DFT results

When the reaction Al(iBu)3 → Al(iBu)2* + iBu* (Al(iBu)3 = triisobutylaluminium) at a full inhibitor layer of (dimethylamino)trimethylsilane (bound by SiMe3(NMe2) → SiC5H14N* + ½ H2; 2.0 per nm²) on clean tungsten (110) surface (in-plane cell area 1.48 nm²) is calculated with optB88-vdW//r²SCAN+rVV10 (remark: not checked against measurements; the inhibitors move aside, over an unknown barrier), the reaction energy (from the separated reactants to the adsorbed products) is 0.80 eV.

When the reaction O-H* + Hf(NO3)4 → O-Hf(NO3)3* + HNO3 at a full inhibitor layer of aniline (bound by aniline + OH* → C6H6N* + H2O; 4.2 per nm²) on amorphous HfO2 film surface with an areal OH density of 6.7/nm² (lateral cell area 1.19 nm², under 10 Pa of gas) is calculated with transition-state theory on r²SCAN+rVV10 (remark: not checked against measurements; a surface atom is drawn up, over an unknown barrier; from a constrained structure, not a true saddle; one patch of a glass that a learned potential made; the top may be a constrained point on the way into the layer; with estimated vibrations), the log10 of the net rate per site in s⁻¹, ignoring competing reactions (150 °C) is -24.4, the log10 of the net rate per site in s⁻¹, ignoring competing reactions (250 °C) is -19.4 and the log10 of the net rate per site in s⁻¹, ignoring competing reactions (350 °C) is -16.2.

When the reaction O-H* + MoO2Cl2 → O-MoO2Cl* + HCl at a full inhibitor layer of trimethoxy(phenyl)silane (bound by SiPh(OMe)3 + H* → SiC8H11O2* + CH4O; 1.8 per nm²), less one molecule per cell, on amorphous Al2O3 film surface with an areal OH density of 7.2/nm² (lateral cell area 1.11 nm², under 10 Pa of gas) is calculated with transition-state theory on r²SCAN+rVV10 (remark: not checked against measurements; one patch of a glass that a learned potential made; the slab has a lower form; with estimated vibrations), the log10 of the prefactor of the reaction from the adsorbed state in s⁻¹ (400 °C) is 13.2.

We ran transition-state theory on r²SCAN+rVV10 on the reaction Mo(cht)(CO)2* + H2 → Mo(cht)(CO)2(H2) (which leaves the surface) on amorphous Ta2O5 with 4.7 OH/nm² after Mo(cht)(CO)3 → Mo(cht)(CO)2* + CO (lateral cell area 1.27 nm², under 10 Pa of gas) (remark: not checked against measurements; one patch of a glass that a learned potential made; the slab has a lower form) and found that its log10 of the net rate per site in s⁻¹, ignoring competing reactions (150 °C) is -9.0, its log10 of the net rate per site in s⁻¹, ignoring competing reactions (250 °C) is -5.4, its log10 of the net rate per site in s⁻¹, ignoring competing reactions (350 °C) is -3.2 and its log10 of the net rate per site in s⁻¹, ignoring competing reactions (450 °C) is -1.8.

We ran RPBE//r²SCAN+rVV10 on the reaction C2H5S* → C2H4 + SH* at a full inhibitor layer of diethyl disulfide (bound by Et2S2 → 2 C2H5S*; 2.8 per nm²) on pristine (100) surface of TiN (in-plane cell area 1.78 nm²) (remark: r2SCAN+rVV10 missed its lab check on layers' densities and losses) and found that its reaction energy (to the adsorbed products) is 0.76 eV, its reaction energy (to the separated products) is 0.58 eV and its desorption energy of the gaseous product is -0.18 eV.

When the reaction O-H* + Ru(EtCp)2 → O-Ru(EtCp)* + EtCpH (Ru(EtCp)2 = bis(ethylcyclopentadienyl)ruthenium) at a full inhibitor layer of 1,3-diisopropylimidazol-2-ylidene (bound by IiPr + H* → C9H17N2*; 0.7 per nm²) on amorphous SiO2 film surface with an areal OH density of 4.1/nm² (lateral cell area 1.45 nm², under 10 Pa of gas) is calculated with transition-state theory on r²SCAN+rVV10 (remark: not checked against measurements; one patch of a glass that a learned potential made; the product can fall back, so it assumes a further step that takes 1 s; the slab has a lower form; with estimated vibrations), the log10 of the net rate per site in s⁻¹, ignoring competing reactions (250 °C) is -14.8 and the log10 of the net rate per site in s⁻¹, ignoring competing reactions (350 °C) is -11.8.

When the reaction O-H* + Mo(MeCp)(CO)2(NO) → O-Mo(CO)2(NO)* + MeCpH (Mo(MeCp)(CO)2(NO) = dicarbonyl(methylcyclopentadienyl)(nitrosyl)molybdenum) on amorphous WO3 slab with a surface OH density of 4.1 per nm², modeling the native oxide on tungsten (lateral cell area 1.46 nm², under 10 Pa of gas) is calculated with transition-state theory on rev-vdW-DF2//r²SCAN+rVV10 (remark: this method missed its lab check on sticking probabilities; a lower path may exist; one patch of a glass that a learned potential made), the Arrhenius activation energy of the reaction from the adsorbed state (250 °C) is 0.73 eV, the log10 of the rate constant of the reaction from the adsorbed state in s⁻¹ (250 °C) is 5.6, the log10 of the reverse rate constant in s⁻¹ (250 °C) is 9.3 and the log10 of the reaction probability per collision (250 °C) is -6.2.

We ran transition-state theory on rev-vdW-DF2//r²SCAN+rVV10 (no better than guessing on published processes) on the initial uptake of tetrakis(ethylmethylamido)hafnium with no inhibitor on bare Cu(111) versus hydroxylated wurtzite ZnO(0001), with 5.6 bridging OH per nm² (precursor partial pressure 10 Pa) (remark: this method missed its lab check on sticking probabilities; first steps on ideal surfaces, not a film's selectivity; this approach missed its lab check on selectivity; uptake on Cu(111) may be too high; uptake on ZnO may be too high) and found that its log10 of the uptake rate on Cu(111) over that on ZnO (150 °C) is 0.0, its log10 of the uptake rate on Cu(111) over that on ZnO (250 °C) is -0.4 and its log10 of the uptake rate on Cu(111) over that on ZnO (350 °C) is -1.5.

When H2 adsorbed on amorphous TiO2 with 4.1 OH per nm² after RuCpEt(CO)2 chemisorption by O-H* + RuCpEt(CO)2 → O-Ru(C5H5)(CO)2* + C2H6 (in-plane cell area 1.46 nm²) is calculated with optB88-vdW//r²SCAN+rVV10 (remark: not checked against measurements; one patch of a glass that a learned potential made), the molecular adsorption energy (negative if bound) is -0.12 eV.

When the reaction Si(NCO)4 → Si(NCO)3* + NCO* at a full inhibitor layer of (dimethylamino)trimethylsilane (bound by SiMe3(NMe2) → SiC5H14N* + ½ H2; 1.9 per nm²), less one molecule per cell, on clean ruthenium (0001) surface (in-plane cell area 1.57 nm²) is calculated with optB88-vdW//r²SCAN+rVV10 (remark: not checked against measurements; an unconfirmed saddle), the transition-state energy (relative to the separated reactants) is -1.79 eV, the activation barrier (from the adsorbed state) is 1.52 eV and the shift of the transition-state energy by the inhibitor (inhibited less uninhibited surface, each at its best site) is -0.56 eV.

We ran RPBE//r²SCAN+rVV10 on the reaction N-H* + Hf(NMe2)4 → N-Hf(NMe2)3* + HNMe2 (Hf(NMe2)4 = tetrakis(dimethylamido)hafnium) on θ-TaN(0001) (full NH layer at the lattice positions of the next N) (in-plane cell area 0.89 nm²) (remark: not checked against measurements; a structure isn't fully relaxed; its electronic state is in doubt; the gaseous product is hardly bound there) and found that its reaction energy (from the separated reactants to the adsorbed products) is 2.60 eV.

When the reaction O-H* + MoCl5 → O-MoCl4* + HCl on Si(100)-(2×1), with one OH and one H on each dimer, and every OH on the same side of the row (1.18 nm² cell) is calculated with optB88-vdW//r²SCAN+rVV10 (remark: r2SCAN+rVV10 missed its lab check on barriers; other bonds change too), the transition-state energy (relative to the separated reactants) is -1.02 eV.

When the reaction Ru(dmpd)2 → Ru(dmpd)* + dmpd* (Ru(dmpd)2 = bis(2,4-dimethylpentadienyl)ruthenium) at a full inhibitor layer of aniline (bound by aniline → C6H6N* + ½ H2; 5.4 per nm²), less one molecule per cell, on bare Cu(111) (1.48 nm² cell) is calculated with rev-vdW-DF2//r²SCAN+rVV10 (remark: not checked against measurements; a surface atom is drawn up, over an unknown barrier; from a constrained structure, not a true saddle; the inhibitors move aside, over an unknown barrier), the transition-state energy (relative to the separated reactants) is 2.95 eV, the activation barrier (from the adsorbed state) is 3.47 eV and the shift of the transition-state energy by the inhibitor (inhibited less uninhibited surface, each at its best site) is 2.05 eV.

We ran transition-state theory on rev-vdW-DF2//r²SCAN+rVV10 on the reaction Ru(acac)(CO)2* + H2 → RuH(CO)2* + Hacac on AlN(0001), with NH2 on three in four of the top Al atoms and NH3 on the rest, carrying the product of N-H* + Ru(acac)2(CO)2 → N-Ru(acac)(CO)2* + Hacac (lateral cell area 1.00 nm², under 10 Pa of gas) (remark: not checked against measurements; the polar slab has an unscreened field; the precursor's own reaction is doubtful) and found that its Arrhenius activation energy of desorption of the gaseous product (250 °C) is 0.65 eV and its log10 of the rate constant of desorption of the gaseous product in s⁻¹ (250 °C) is 10.6.

When the reaction Ru(chd)(CO)2* + H2 → RuH(chd)(CO)2* + H* (with that H on an atom that held the fragment) on amorphous MoO3 with 4.1 OH per nm² (a model of molybdenum's native oxide), carrying the product of Ru(chd)(CO)3 → Ru(chd)(CO)2* + CO (lateral cell area 1.46 nm², under 10 Pa of gas) is calculated with transition-state theory on optB88-vdW//r²SCAN+rVV10 (remark: not checked against measurements; a spin crossing wasn't calculated; one patch of a glass that a learned potential made; the precursor's own reaction is doubtful; the product can fall back, so it assumes a further step that takes 1 s), the log10 of the net rate per site in s⁻¹, ignoring competing reactions (150 °C) is -7.3, the log10 of the net rate per site in s⁻¹, ignoring competing reactions (250 °C) is -7.3, the log10 of the net rate per site in s⁻¹, ignoring competing reactions (350 °C) is -7.7 and the log10 of the net rate per site in s⁻¹, ignoring competing reactions (450 °C) is -8.0.

When the reaction C2H5O* → C2H4O + H* at a full inhibitor layer of ethanol (bound by EtOH → C2H5O* + H*; 5.1 per nm²) on bare TiSi2(001) in the C54 phase (in-plane cell area 1.57 nm²) is calculated with optB88-vdW//r²SCAN+rVV10 (remark: r2SCAN+rVV10 missed its lab check on layers' densities and losses; a lower path may exist; the slab has a lower form), the activation barrier is 1.71 eV and the largest barrier from a minimum on the path itself is 1.74 eV.